Relaxed structures from a DFT study of dicobalt hexacarbonyl tert-butylacetylene adsorbed on Si0.5Ge0.5(100)-(2×1), with one Cl on each dimer atom

They can include metastable forms and reference structures, such as a clean host or a free molecule. Learned potentials proposed many of the starting structures, and made any amorphous part.

A slab (C12Cl16Co2Ge56H42O6Si56), relaxed in r2SCAN+rVV10 with the first 64 atoms held:
190
Lattice="15.6507 0 0 0 15.6507 0 0 0 35" pbc="T T F"
H 3.107 1.948 5.04
H 12.512 1.946 5.008
H 0.803 1.963 5.042
H 4.72 1.97 5.039
H 7.02 1.961 5.039
H 8.599 1.957 5.013
H 10.968 1.97 5.013
H 14.876 1.956 5.012
H 0.782 5.863 5
H 3.145 5.868 5.019
H 4.719 5.871 5.035
H 7.013 5.864 5.027
H 8.603 5.864 5.006
H 10.963 5.868 5.009
H 12.541 5.868 5.04
H 14.838 5.865 5.027
H 0.774 9.782 5.013
H 3.142 9.795 5.013
H 4.686 9.771 5.008
H 7.051 9.782 5.012
H 8.629 9.788 5.042
H 10.932 9.774 5.04
H 12.545 9.795 5.039
H 14.845 9.786 5.039
H 0.778 13.689 5.006
H 3.138 13.694 5.009
H 4.716 13.693 5.04
H 7.013 13.69 5.027
H 8.608 13.689 5
H 10.97 13.694 5.019
H 12.544 13.696 5.035
H 14.838 13.69 5.027
Si 1.956 1.956 5.954
Si 5.869 1.956 5.954
Ge 9.782 1.956 5.954
Ge 13.694 1.956 5.954
Ge 1.956 5.869 5.954
Si 5.869 5.869 5.954
Ge 9.782 5.869 5.954
Si 13.694 5.869 5.954
Ge 1.956 9.782 5.954
Ge 5.869 9.782 5.954
Si 9.782 9.782 5.954
Si 13.694 9.782 5.954
Ge 1.956 13.694 5.954
Si 5.869 13.694 5.954
Ge 9.782 13.694 5.954
Si 13.694 13.694 5.954
Ge 1.956 0 7.337
Si 5.869 0 7.337
Si 9.782 0 7.337
Si 13.694 0 7.337
Si 1.956 3.913 7.337
Ge 5.869 3.913 7.337
Ge 9.782 3.913 7.337
Ge 13.694 3.913 7.337
Si 1.956 7.825 7.337
Si 5.869 7.825 7.337
Ge 9.782 7.825 7.337
Si 13.694 7.825 7.337
Ge 1.956 11.738 7.337
Ge 5.869 11.738 7.337
Si 9.782 11.738 7.337
Ge 13.694 11.738 7.337
Ge 7.823 0.001 8.717
Ge 0.024 3.916 8.737
Si 11.743 3.934 8.71
Si 3.893 3.96 8.699
Si 3.915 7.769 8.669
Si 11.767 7.796 8.681
Ge 15.649 7.827 8.719
Ge 7.849 11.743 8.735
Si 3.917 11.761 8.711
Si 11.719 11.786 8.698
Si 3.941 15.621 8.683
Si 11.741 15.593 8.668
Ge 7.819 3.95 8.779
Ge 7.793 7.796 8.757
Ge 15.645 11.777 8.781
Ge 15.618 15.621 8.759
Ge 11.767 1.929 9.985
Ge 3.942 1.954 9.991
Ge 3.937 9.757 9.989
Ge 11.77 9.779 9.987
Si 7.799 1.959 10.059
Si 15.627 1.956 10.063
Si 3.94 5.874 10.123
Si 7.799 9.781 10.059
Si 15.628 9.787 10.063
Si 11.768 13.699 10.123
Si 7.789 5.879 10.213
Ge 11.762 5.874 10.154
Ge 15.639 5.873 10.211
Ge 3.934 13.7 10.16
Ge 7.811 13.699 10.211
Si 15.617 13.704 10.219
Ge 1.95 1.935 11.374
Si 5.878 1.937 11.378
Ge 9.774 1.946 11.359
Si 13.7 1.964 11.378
Ge 1.948 9.777 11.373
Si 5.874 9.792 11.377
Ge 9.776 9.76 11.363
Si 13.704 9.764 11.376
Ge 2.013 5.871 11.597
Si 5.844 5.894 11.566
Ge 9.76 5.9 11.604
Si 13.687 5.866 11.63
Ge 1.934 13.726 11.619
Si 5.861 13.694 11.634
Ge 9.838 13.695 11.592
Si 13.671 13.718 11.569
Si 13.721 0.097 12.828
Si 13.667 3.82 12.849
Si 5.892 7.923 12.823
Si 13.709 7.911 12.845
Si 1.932 0.104 12.902
Si 5.882 0.088 12.854
Ge 9.768 0.084 12.933
Ge 1.987 3.818 12.932
Ge 5.833 3.837 12.863
Ge 9.819 3.828 12.906
Ge 1.945 7.91 12.943
Si 9.755 7.926 12.886
Si 5.842 11.645 12.851
Ge 9.811 11.641 12.921
Ge 1.994 11.655 12.932
Ge 13.66 11.66 12.867
Ge 3.919 0.733 14.097
Si 7.781 0.672 14.129
Si 15.634 0.665 14.087
Ge 11.794 0.766 14.113
Ge 7.819 3.14 14.119
Ge 15.604 3.138 14.102
Si 11.782 3.224 14.115
Si 7.81 8.491 14.07
Si 15.601 8.491 14.13
Ge 3.974 8.593 14.122
Ge 11.742 8.557 14.075
Ge 7.782 10.96 14.097
Ge 15.637 10.961 14.138
Si 3.966 11.054 14.134
Si 3.929 3.193 14.161
Si 11.748 11.015 14.154
Cl 11.775 3.921 16.04
Cl 7.801 7.766 15.989
Cl 15.554 7.771 16.047
Cl 7.756 15.621 16.05
Cl 15.61 15.589 16.002
Cl 11.822 0.039 16.146
Cl 15.563 3.845 16.147
Cl 3.983 3.871 16.087
Cl 4.033 7.849 16.148
Cl 11.754 7.76 16.094
Cl 7.771 11.644 16.147
Cl 11.768 11.675 16.086
Cl 3.986 11.762 16.052
Cl 3.933 15.606 16.115
Cl 7.85 3.869 16.156
Cl 15.611 11.661 16.183
H 9.776 6.071 17.416
H 12.746 5.644 18.096
C 9.732 6.109 18.494
O 9.924 9.793 18.525
O 10.167 2.429 18.924
H 12.357 8.01 18.89
O 6.226 4.42 19.044
C 9.552 8.834 19.023
H 12.389 4.258 19.143
C 12.766 5.283 19.126
O 6.133 7.672 19.066
C 9.715 3.412 19.295
C 7.313 4.612 19.34
C 7.236 7.548 19.333
H 13.805 5.264 19.462
C 10.507 6.159 19.589
Co 9.001 4.915 19.838
Co 8.957 7.361 19.762
C 12.471 7.636 19.909
C 11.941 6.2 20.041
H 13.533 7.654 20.162
H 11.945 8.31 20.587
C 12.082 5.742 21.492
C 9.07 7.756 21.498
C 8.984 4.7 21.608
H 11.79 4.697 21.602
H 13.121 5.841 21.813
H 11.463 6.344 22.159
O 9.167 8.012 22.607
O 8.967 4.574 22.743

A slab (C12Cl16Co2Ge56H42O6Si56), relaxed in r2SCAN+rVV10 with the first 64 atoms held:
190
Lattice="15.6507 0 0 0 15.6507 0 0 0 35" pbc="T T F"
H 3.107 1.948 5.04
H 12.512 1.946 5.008
H 0.803 1.963 5.042
H 4.72 1.97 5.039
H 7.02 1.961 5.039
H 8.599 1.957 5.013
H 10.968 1.97 5.013
H 14.876 1.956 5.012
H 0.782 5.863 5
H 3.145 5.868 5.019
H 4.719 5.871 5.035
H 7.013 5.864 5.027
H 8.603 5.864 5.006
H 10.963 5.868 5.009
H 12.541 5.868 5.04
H 14.838 5.865 5.027
H 0.774 9.782 5.013
H 3.142 9.795 5.013
H 4.686 9.771 5.008
H 7.051 9.782 5.012
H 8.629 9.788 5.042
H 10.932 9.774 5.04
H 12.545 9.795 5.039
H 14.845 9.786 5.039
H 0.778 13.689 5.006
H 3.138 13.694 5.009
H 4.716 13.693 5.04
H 7.013 13.69 5.027
H 8.608 13.689 5
H 10.97 13.694 5.019
H 12.544 13.696 5.035
H 14.838 13.69 5.027
Si 1.956 1.956 5.954
Si 5.869 1.956 5.954
Ge 9.782 1.956 5.954
Ge 13.694 1.956 5.954
Ge 1.956 5.869 5.954
Si 5.869 5.869 5.954
Ge 9.782 5.869 5.954
Si 13.694 5.869 5.954
Ge 1.956 9.782 5.954
Ge 5.869 9.782 5.954
Si 9.782 9.782 5.954
Si 13.694 9.782 5.954
Ge 1.956 13.694 5.954
Si 5.869 13.694 5.954
Ge 9.782 13.694 5.954
Si 13.694 13.694 5.954
Ge 1.956 0 7.337
Si 5.869 0 7.337
Si 9.782 0 7.337
Si 13.694 0 7.337
Si 1.956 3.913 7.337
Ge 5.869 3.913 7.337
Ge 9.782 3.913 7.337
Ge 13.694 3.913 7.337
Si 1.956 7.825 7.337
Si 5.869 7.825 7.337
Ge 9.782 7.825 7.337
Si 13.694 7.825 7.337
Ge 1.956 11.738 7.337
Ge 5.869 11.738 7.337
Si 9.782 11.738 7.337
Ge 13.694 11.738 7.337
Ge 7.824 0.003 8.718
Ge 0.022 3.919 8.735
Si 11.742 3.935 8.712
Si 3.894 3.962 8.697
Si 3.916 7.768 8.668
Si 11.766 7.795 8.683
Ge 15.648 7.827 8.717
Ge 7.849 11.741 8.737
Si 3.917 11.759 8.709
Si 11.718 11.785 8.7
Si 3.942 15.622 8.681
Si 11.74 15.595 8.669
Ge 7.82 3.951 8.782
Ge 7.793 7.794 8.758
Ge 15.644 11.776 8.779
Ge 15.617 15.622 8.756
Ge 11.761 1.931 9.991
Ge 3.945 1.955 9.985
Ge 3.94 9.755 9.987
Ge 11.766 9.778 9.99
Si 7.802 1.961 10.065
Si 15.623 1.958 10.057
Si 3.943 5.875 10.123
Si 7.801 9.78 10.061
Si 15.625 9.785 10.061
Si 11.765 13.7 10.123
Si 7.791 5.878 10.22
Ge 11.759 5.874 10.16
Ge 15.636 5.875 10.212
Ge 3.937 13.699 10.153
Ge 7.814 13.7 10.21
Si 15.614 13.704 10.212
Ge 1.949 1.94 11.357
Si 5.877 1.938 11.378
Ge 9.773 1.95 11.377
Si 13.699 1.967 11.378
Ge 1.948 9.776 11.365
Si 5.875 9.789 11.377
Ge 9.775 9.758 11.372
Si 13.702 9.76 11.376
Ge 2.013 5.873 11.592
Si 5.845 5.893 11.571
Ge 9.76 5.9 11.62
Si 13.686 5.869 11.634
Ge 1.934 13.726 11.603
Si 5.862 13.693 11.628
Ge 9.838 13.698 11.597
Si 13.67 13.721 11.565
Si 5.883 0.086 12.847
Si 13.721 0.098 12.826
Si 5.895 7.923 12.83
Si 5.846 11.646 12.844
Si 1.932 0.106 12.876
Ge 9.768 0.083 12.949
Ge 1.988 3.817 12.918
Ge 5.833 3.835 12.87
Ge 9.818 3.829 12.934
Si 13.667 3.821 12.851
Ge 1.944 7.912 12.937
Si 9.756 7.929 12.903
Si 13.707 7.913 12.854
Ge 9.81 11.643 12.927
Ge 1.995 11.659 12.916
Ge 13.656 11.663 12.858
Ge 3.912 0.726 14.076
Si 7.772 0.664 14.138
Si 15.644 0.671 14.066
Ge 11.801 0.768 14.121
Ge 7.81 3.134 14.14
Ge 15.61 3.14 14.094
Si 11.792 3.23 14.135
Si 7.809 8.492 14.088
Si 15.605 8.495 14.13
Ge 3.97 8.597 14.117
Ge 11.743 8.559 14.097
Ge 7.779 10.964 14.104
Ge 15.637 10.963 14.115
Si 3.965 11.056 14.115
Si 3.921 3.185 14.154
Si 11.751 11.019 14.154
Cl 7.785 7.767 16.002
Cl 3.976 11.758 16.039
Cl 15.649 15.603 15.986
Cl 11.864 0.017 16.15
Cl 3.935 3.845 16.088
Cl 15.6 3.825 16.143
Cl 11.814 3.937 16.054
Cl 11.761 7.791 16.119
Cl 15.579 7.802 16.054
Cl 7.737 11.664 16.147
Cl 11.787 11.703 16.082
Cl 3.878 15.576 16.087
Cl 7.704 15.602 16.053
Cl 7.784 3.84 16.183
Cl 3.997 7.881 16.155
Cl 15.611 11.69 16.159
H 1.984 13.4 17.399
H 14.69 13.915 18.065
C 2.034 13.396 18.477
O 1.764 9.727 18.603
O 1.703 1.454 18.802
H 15.015 11.573 18.949
O 5.582 15.003 18.942
C 2.155 10.69 19.08
O 5.603 11.76 19.124
C 14.679 14.317 19.079
H 15.083 15.331 19.058
C 2.127 0.469 19.197
C 4.495 14.853 19.258
C 4.499 11.922 19.373
H 13.64 14.376 19.413
C 1.263 13.402 19.576
Co 2.781 12.166 19.784
Co 2.803 14.613 19.779
C 14.913 11.989 19.953
C 15.48 13.414 20.029
H 13.851 12.009 20.206
H 15.421 11.327 20.656
C 2.656 11.824 21.529
C 15.352 13.93 21.462
C 2.833 14.88 21.543
H 0.021 14.971 21.533
H 14.312 13.87 21.788
H 0.307 13.337 22.151
O 2.555 11.6 22.645
O 2.854 15.035 22.674

A slab (C12Cl16Co2Ge56H42O6Si56), relaxed in r2SCAN+rVV10 with the first 64 atoms held:
190
Lattice="15.6507 0 0 0 15.6507 0 0 0 35" pbc="T T F"
H 3.107 1.948 5.04
H 12.512 1.946 5.008
H 0.803 1.963 5.042
H 4.72 1.97 5.039
H 7.02 1.961 5.039
H 8.599 1.957 5.013
H 10.968 1.97 5.013
H 14.876 1.956 5.012
H 0.782 5.863 5
H 3.145 5.868 5.019
H 4.719 5.871 5.035
H 7.013 5.864 5.027
H 8.603 5.864 5.006
H 10.963 5.868 5.009
H 12.541 5.868 5.04
H 14.838 5.865 5.027
H 0.774 9.782 5.013
H 3.142 9.795 5.013
H 4.686 9.771 5.008
H 7.051 9.782 5.012
H 8.629 9.788 5.042
H 10.932 9.774 5.04
H 12.545 9.795 5.039
H 14.845 9.786 5.039
H 0.778 13.689 5.006
H 3.138 13.694 5.009
H 4.716 13.693 5.04
H 7.013 13.69 5.027
H 8.608 13.689 5
H 10.97 13.694 5.019
H 12.544 13.696 5.035
H 14.838 13.69 5.027
Si 1.956 1.956 5.954
Si 5.869 1.956 5.954
Ge 9.782 1.956 5.954
Ge 13.694 1.956 5.954
Ge 1.956 5.869 5.954
Si 5.869 5.869 5.954
Ge 9.782 5.869 5.954
Si 13.694 5.869 5.954
Ge 1.956 9.782 5.954
Ge 5.869 9.782 5.954
Si 9.782 9.782 5.954
Si 13.694 9.782 5.954
Ge 1.956 13.694 5.954
Si 5.869 13.694 5.954
Ge 9.782 13.694 5.954
Si 13.694 13.694 5.954
Ge 1.956 0 7.337
Si 5.869 0 7.337
Si 9.782 0 7.337
Si 13.694 0 7.337
Si 1.956 3.913 7.337
Ge 5.869 3.913 7.337
Ge 9.782 3.913 7.337
Ge 13.694 3.913 7.337
Si 1.956 7.825 7.337
Si 5.869 7.825 7.337
Ge 9.782 7.825 7.337
Si 13.694 7.825 7.337
Ge 1.956 11.738 7.337
Ge 5.869 11.738 7.337
Si 9.782 11.738 7.337
Ge 13.694 11.738 7.337
Ge 7.823 0.003 8.719
Ge 0.024 3.916 8.736
Si 11.742 3.934 8.709
Si 3.894 3.96 8.699
Si 3.916 7.77 8.669
Si 11.766 7.797 8.681
Ge 15.649 7.829 8.717
Ge 7.848 11.742 8.737
Si 3.917 11.76 8.712
Si 11.718 11.787 8.698
Si 3.942 15.62 8.683
Si 11.74 15.593 8.668
Ge 7.819 3.951 8.781
Ge 7.793 7.796 8.758
Ge 15.645 11.778 8.78
Ge 15.618 15.62 8.757
Ge 11.763 1.93 9.986
Ge 3.945 1.952 9.989
Ge 3.939 9.756 9.991
Ge 11.767 9.78 9.987
Si 7.799 1.961 10.064
Si 15.627 1.954 10.06
Si 3.944 5.874 10.122
Si 7.798 9.781 10.062
Si 15.627 9.788 10.061
Si 11.768 13.699 10.124
Si 7.789 5.879 10.217
Ge 11.758 5.874 10.153
Ge 15.639 5.874 10.207
Ge 3.934 13.699 10.161
Ge 7.811 13.7 10.212
Si 15.617 13.705 10.219
Ge 1.951 1.929 11.366
Si 5.877 1.939 11.383
Ge 9.773 1.951 11.368
Si 13.699 1.962 11.374
Ge 1.947 9.779 11.371
Si 5.874 9.789 11.383
Ge 9.774 9.759 11.366
Si 13.703 9.767 11.372
Ge 2.014 5.873 11.589
Si 5.845 5.894 11.572
Ge 9.759 5.901 11.611
Si 13.686 5.868 11.621
Ge 1.933 13.725 11.619
Si 5.861 13.693 11.636
Ge 9.838 13.697 11.594
Si 13.671 13.719 11.57
Si 13.721 0.098 12.83
Si 13.668 3.821 12.836
Si 5.894 7.922 12.835
Si 13.708 7.912 12.835
Si 1.931 0.103 12.903
Si 5.88 0.088 12.856
Ge 9.769 0.086 12.937
Ge 1.991 3.817 12.913
Ge 5.833 3.838 12.874
Ge 9.817 3.831 12.922
Ge 1.946 7.91 12.936
Si 9.756 7.928 12.893
Si 5.842 11.644 12.854
Ge 9.812 11.641 12.924
Ge 1.993 11.654 12.932
Ge 13.66 11.661 12.867
Ge 3.917 0.734 14.098
Si 7.779 0.669 14.131
Si 15.634 0.672 14.087
Ge 11.796 0.768 14.117
Ge 7.816 3.138 14.139
Ge 15.609 3.142 14.078
Si 11.792 3.228 14.113
Si 7.813 8.488 14.087
Si 15.6 8.489 14.117
Ge 3.969 8.592 14.124
Ge 11.747 8.556 14.075
Ge 7.783 10.961 14.1
Ge 15.636 10.957 14.138
Si 3.964 11.054 14.136
Si 3.92 3.194 14.16
Si 11.75 11.014 14.153
Cl 11.816 3.938 16.037
Cl 7.806 7.76 16.002
Cl 15.543 7.764 16.031
Cl 7.75 15.602 16.047
Cl 15.605 15.623 16.01
Cl 3.921 3.874 16.086
Cl 15.58 3.875 16.115
Cl 11.768 7.771 16.093
Cl 7.769 11.662 16.146
Cl 11.778 11.669 16.088
Cl 3.981 11.761 16.055
Cl 3.927 15.61 16.117
Cl 11.829 0.05 16.154
Cl 7.82 3.846 16.185
Cl 3.982 7.846 16.151
Cl 15.609 11.642 16.188
H 13.647 5.758 17.423
H 10.629 5.958 18.035
C 13.659 5.73 18.501
O 13.785 2.023 18.637
H 11.211 3.605 18.812
O 12.85 9.388 18.982
C 14.067 3.028 19.103
O 1.703 4.541 19.063
C 10.546 6.287 19.073
H 10.82 7.342 19.125
O 1.293 7.785 19.086
C 13.381 8.436 19.326
C 0.598 4.552 19.352
H 9.501 6.195 19.378
C 0.232 7.477 19.378
C 12.864 5.61 19.575
C 11.037 3.956 19.83
Co 14.521 4.57 19.799
Co 14.23 6.999 19.857
C 11.43 5.432 19.992
H 9.974 3.838 20.052
H 11.603 3.323 20.516
C 11.217 5.85 21.446
C 14.448 4.194 21.54
H 11.409 6.916 21.579
C 14.194 7.215 21.627
H 10.185 5.651 21.742
H 11.874 5.296 22.118
O 14.38 3.948 22.654
O 14.177 7.344 22.761

A slab (C12Cl16Co2Ge56H42O6Si56), relaxed in r2SCAN+rVV10 with the first 64 atoms held:
190
Lattice="15.6507 0 0 0 15.6507 0 0 0 35" pbc="T T F"
H 3.107 1.948 5.04
H 12.512 1.946 5.008
H 0.803 1.963 5.042
H 4.72 1.97 5.039
H 7.02 1.961 5.039
H 8.599 1.957 5.013
H 10.968 1.97 5.013
H 14.876 1.956 5.012
H 0.782 5.863 5
H 3.145 5.868 5.019
H 4.719 5.871 5.035
H 7.013 5.864 5.027
H 8.603 5.864 5.006
H 10.963 5.868 5.009
H 12.541 5.868 5.04
H 14.838 5.865 5.027
H 0.774 9.782 5.013
H 3.142 9.795 5.013
H 4.686 9.771 5.008
H 7.051 9.782 5.012
H 8.629 9.788 5.042
H 10.932 9.774 5.04
H 12.545 9.795 5.039
H 14.845 9.786 5.039
H 0.778 13.689 5.006
H 3.138 13.694 5.009
H 4.716 13.693 5.04
H 7.013 13.69 5.027
H 8.608 13.689 5
H 10.97 13.694 5.019
H 12.544 13.696 5.035
H 14.838 13.69 5.027
Si 1.956 1.956 5.954
Si 5.869 1.956 5.954
Ge 9.782 1.956 5.954
Ge 13.694 1.956 5.954
Ge 1.956 5.869 5.954
Si 5.869 5.869 5.954
Ge 9.782 5.869 5.954
Si 13.694 5.869 5.954
Ge 1.956 9.782 5.954
Ge 5.869 9.782 5.954
Si 9.782 9.782 5.954
Si 13.694 9.782 5.954
Ge 1.956 13.694 5.954
Si 5.869 13.694 5.954
Ge 9.782 13.694 5.954
Si 13.694 13.694 5.954
Ge 1.956 0 7.337
Si 5.869 0 7.337
Si 9.782 0 7.337
Si 13.694 0 7.337
Si 1.956 3.913 7.337
Ge 5.869 3.913 7.337
Ge 9.782 3.913 7.337
Ge 13.694 3.913 7.337
Si 1.956 7.825 7.337
Si 5.869 7.825 7.337
Ge 9.782 7.825 7.337
Si 13.694 7.825 7.337
Ge 1.956 11.738 7.337
Ge 5.869 11.738 7.337
Si 9.782 11.738 7.337
Ge 13.694 11.738 7.337
Ge 7.824 0.004 8.717
Ge 0.023 3.917 8.737
Si 11.743 3.935 8.713
Si 3.893 3.961 8.698
Si 3.915 7.767 8.668
Si 11.767 7.794 8.684
Ge 15.648 7.827 8.719
Ge 7.849 11.741 8.735
Si 3.917 11.759 8.709
Si 11.719 11.785 8.699
Si 3.941 15.622 8.681
Si 11.741 15.595 8.669
Ge 7.82 3.953 8.78
Ge 7.793 7.793 8.757
Ge 15.644 11.776 8.781
Ge 15.617 15.621 8.758
Ge 11.764 1.931 9.991
Ge 3.942 1.955 9.987
Ge 3.938 9.755 9.986
Ge 11.771 9.778 9.99
Si 7.802 1.963 10.061
Si 15.623 1.956 10.062
Si 3.942 5.874 10.124
Si 7.802 9.778 10.058
Si 15.624 9.786 10.064
Si 11.77 13.7 10.122
Si 7.791 5.879 10.219
Ge 11.76 5.874 10.162
Ge 15.636 5.874 10.213
Ge 3.933 13.699 10.152
Ge 7.814 13.7 10.205
Si 15.614 13.704 10.217
Ge 1.949 1.934 11.366
Si 5.878 1.942 11.372
Ge 9.773 1.954 11.371
Si 13.7 1.964 11.383
Ge 1.947 9.776 11.367
Si 5.875 9.786 11.372
Ge 9.777 9.754 11.366
Si 13.703 9.764 11.384
Ge 2.013 5.871 11.595
Si 5.846 5.893 11.57
Ge 9.759 5.9 11.62
Si 13.687 5.867 11.637
Ge 1.933 13.726 11.61
Si 5.861 13.693 11.62
Ge 9.84 13.699 11.588
Si 13.67 13.719 11.572
Si 5.882 0.087 12.836
Si 13.719 0.096 12.835
Si 5.897 7.923 12.829
Si 5.845 11.646 12.833
Si 1.93 0.102 12.892
Ge 9.771 0.084 12.936
Ge 1.986 3.816 12.925
Ge 5.835 3.835 12.868
Ge 9.818 3.829 12.934
Si 13.667 3.819 12.855
Ge 1.944 7.911 12.938
Si 9.757 7.929 12.903
Si 13.706 7.913 12.857
Ge 9.817 11.642 12.912
Ge 1.991 11.657 12.922
Ge 13.66 11.663 12.875
Ge 3.92 0.731 14.074
Si 7.774 0.662 14.118
Si 15.638 0.662 14.087
Ge 11.794 0.766 14.124
Ge 7.811 3.13 14.139
Ge 15.608 3.134 14.101
Si 11.789 3.228 14.137
Si 7.809 8.497 14.088
Si 15.605 8.494 14.132
Ge 3.972 8.594 14.116
Ge 11.742 8.559 14.098
Ge 7.784 10.968 14.077
Ge 15.642 10.963 14.14
Si 3.968 11.053 14.109
Si 3.925 3.188 14.154
Si 11.745 11.02 14.16
Cl 7.78 7.798 16.011
Cl 15.576 7.777 16.049
Cl 3.996 11.763 16.032
Cl 7.718 15.585 16.031
Cl 15.632 15.584 16.002
Cl 3.951 3.84 16.09
Cl 15.595 3.835 16.147
Cl 11.807 3.935 16.055
Cl 11.753 7.786 16.118
Cl 7.756 11.707 16.113
Cl 11.745 11.701 16.085
Cl 3.938 15.595 16.092
Cl 11.81 0.018 16.151
Cl 7.784 3.815 16.189
Cl 4.005 7.88 16.154
Cl 15.646 11.67 16.186
H 5.785 13.623 17.417
H 2.758 13.713 17.994
C 5.786 13.587 18.495
O 6.027 9.873 18.629
H 3.412 11.369 18.766
O 4.824 1.558 19.033
O 9.505 12.534 19.044
C 2.648 14.026 19.034
O 8.979 0.118 19.127
C 6.275 10.889 19.093
H 2.88 15.091 19.1
C 8.402 12.497 19.34
H 1.604 13.889 19.324
C 5.392 0.621 19.36
C 7.931 15.411 19.408
C 4.984 13.428 19.559
C 3.214 11.709 19.784
Co 6.676 12.445 19.791
Co 6.296 14.862 19.87
H 2.153 11.553 19.992
C 3.553 13.197 19.958
H 3.793 11.093 20.474
C 3.309 13.597 21.412
C 6.609 12.054 21.528
H 3.46 14.669 21.553
C 6.24 15.052 21.642
H 2.282 13.358 21.695
H 3.98 13.063 22.087
O 6.546 11.795 22.639
O 6.21 15.167 22.778

A slab (C12Cl16Co2Ge56H42O6Si56), relaxed in r2SCAN+rVV10 with the first 64 atoms held:
190
Lattice="15.6507 0 0 0 15.6507 0 0 0 35" pbc="T T F"
H 3.107 1.948 5.04
H 12.512 1.946 5.008
H 0.803 1.963 5.042
H 4.72 1.97 5.039
H 7.02 1.961 5.039
H 8.599 1.957 5.013
H 10.968 1.97 5.013
H 14.876 1.956 5.012
H 0.782 5.863 5
H 3.145 5.868 5.019
H 4.719 5.871 5.035
H 7.013 5.864 5.027
H 8.603 5.864 5.006
H 10.963 5.868 5.009
H 12.541 5.868 5.04
H 14.838 5.865 5.027
H 0.774 9.782 5.013
H 3.142 9.795 5.013
H 4.686 9.771 5.008
H 7.051 9.782 5.012
H 8.629 9.788 5.042
H 10.932 9.774 5.04
H 12.545 9.795 5.039
H 14.845 9.786 5.039
H 0.778 13.689 5.006
H 3.138 13.694 5.009
H 4.716 13.693 5.04
H 7.013 13.69 5.027
H 8.608 13.689 5
H 10.97 13.694 5.019
H 12.544 13.696 5.035
H 14.838 13.69 5.027
Si 1.956 1.956 5.954
Si 5.869 1.956 5.954
Ge 9.782 1.956 5.954
Ge 13.694 1.956 5.954
Ge 1.956 5.869 5.954
Si 5.869 5.869 5.954
Ge 9.782 5.869 5.954
Si 13.694 5.869 5.954
Ge 1.956 9.782 5.954
Ge 5.869 9.782 5.954
Si 9.782 9.782 5.954
Si 13.694 9.782 5.954
Ge 1.956 13.694 5.954
Si 5.869 13.694 5.954
Ge 9.782 13.694 5.954
Si 13.694 13.694 5.954
Ge 1.956 0 7.337
Si 5.869 0 7.337
Si 9.782 0 7.337
Si 13.694 0 7.337
Si 1.956 3.913 7.337
Ge 5.869 3.913 7.337
Ge 9.782 3.913 7.337
Ge 13.694 3.913 7.337
Si 1.956 7.825 7.337
Si 5.869 7.825 7.337
Ge 9.782 7.825 7.337
Si 13.694 7.825 7.337
Ge 1.956 11.738 7.337
Ge 5.869 11.738 7.337
Si 9.782 11.738 7.337
Ge 13.694 11.738 7.337
Ge 7.824 0.004 8.717
Ge 0.022 3.917 8.737
Si 11.743 3.935 8.712
Si 3.893 3.961 8.698
Si 3.915 7.767 8.668
Si 11.767 7.794 8.683
Ge 15.648 7.828 8.719
Ge 7.849 11.741 8.735
Si 3.917 11.759 8.709
Si 11.719 11.785 8.699
Si 3.941 15.622 8.681
Si 11.741 15.595 8.669
Ge 7.82 3.952 8.78
Ge 7.793 7.793 8.757
Ge 15.644 11.776 8.781
Ge 15.617 15.621 8.758
Ge 11.764 1.931 9.991
Ge 3.941 1.955 9.987
Ge 3.937 9.755 9.986
Ge 11.77 9.777 9.989
Si 7.802 1.963 10.061
Si 15.623 1.956 10.062
Si 3.942 5.874 10.124
Si 7.802 9.778 10.059
Si 15.624 9.786 10.064
Si 11.769 13.7 10.122
Si 7.791 5.879 10.219
Ge 11.76 5.873 10.161
Ge 15.636 5.874 10.213
Ge 3.933 13.699 10.152
Ge 7.814 13.7 10.206
Si 15.613 13.704 10.217
Ge 1.949 1.935 11.366
Si 5.877 1.941 11.372
Ge 9.772 1.953 11.372
Si 13.699 1.964 11.383
Ge 1.947 9.777 11.368
Si 5.874 9.786 11.373
Ge 9.777 9.753 11.365
Si 13.702 9.764 11.383
Ge 2.012 5.871 11.594
Si 5.845 5.893 11.57
Ge 9.759 5.899 11.62
Si 13.686 5.867 11.636
Ge 1.933 13.726 11.611
Si 5.861 13.693 11.62
Ge 9.839 13.699 11.589
Si 13.67 13.719 11.572
Si 5.882 0.087 12.835
Si 13.719 0.096 12.834
Si 5.896 7.923 12.829
Si 5.843 11.646 12.834
Si 1.93 0.102 12.893
Ge 9.77 0.084 12.937
Ge 1.986 3.816 12.924
Ge 5.835 3.835 12.868
Ge 9.818 3.828 12.933
Si 13.667 3.819 12.855
Ge 1.943 7.911 12.937
Si 9.757 7.928 12.902
Si 13.705 7.913 12.856
Ge 9.817 11.642 12.911
Ge 1.99 11.657 12.923
Ge 13.658 11.663 12.874
Ge 3.921 0.73 14.075
Si 7.773 0.662 14.119
Si 15.638 0.663 14.086
Ge 11.794 0.766 14.125
Ge 7.81 3.131 14.139
Ge 15.608 3.135 14.1
Si 11.789 3.228 14.137
Si 7.809 8.496 14.086
Si 15.604 8.494 14.131
Ge 3.971 8.594 14.116
Ge 11.742 8.559 14.098
Ge 7.784 10.967 14.076
Ge 15.64 10.963 14.139
Si 3.967 11.053 14.111
Si 3.925 3.188 14.154
Si 11.744 11.019 14.16
Cl 7.779 7.799 16.01
Cl 15.575 7.776 16.048
Cl 3.994 11.763 16.036
Cl 7.712 15.586 16.033
Cl 15.629 15.586 16.002
Cl 3.952 3.842 16.089
Cl 15.594 3.836 16.146
Cl 11.807 3.935 16.055
Cl 11.752 7.785 16.118
Cl 7.758 11.698 16.114
Cl 11.743 11.701 16.085
Cl 3.939 15.591 16.091
Cl 11.808 0.021 16.152
Cl 7.783 3.816 16.189
Cl 4.006 7.878 16.153
Cl 15.641 11.669 16.185
H 5.855 13.577 17.425
H 2.842 13.776 18.042
C 5.867 13.547 18.503
O 6 9.837 18.651
H 3.436 11.416 18.802
O 5.059 1.555 18.971
O 9.566 12.368 19.047
C 6.283 10.845 19.111
C 2.755 14.095 19.082
H 3.025 15.151 19.144
O 9.146 15.607 19.089
C 5.587 0.602 19.321
C 8.463 12.376 19.343
H 1.71 13.995 19.385
C 8.086 15.298 19.381
C 5.075 13.422 19.578
C 3.255 11.76 19.821
Co 6.737 12.39 19.799
Co 6.434 14.818 19.858
H 2.191 11.638 20.037
C 3.643 13.236 19.995
H 3.819 11.124 20.505
C 6.672 12.017 21.541
C 3.427 13.641 21.453
H 3.611 14.708 21.593
C 6.39 15.039 21.628
H 2.397 13.432 21.748
H 4.09 13.087 22.12
O 6.609 11.772 22.655
O 6.366 15.174 22.761
